| Compound | Case | Theory | ε_⊥^S (static, E ⊥ c) | low-frequency dielectric constant for E ∥ c, clamped cell |
|---|---|---|---|---|
| In-doped wurtzite Al0.83Sc0.17N with In on 8.33% of cation sites | 0 GPa, Al36Sc8In4N48 quasirandom supercell, single configuration | HSE | 8.78 | 11.02 |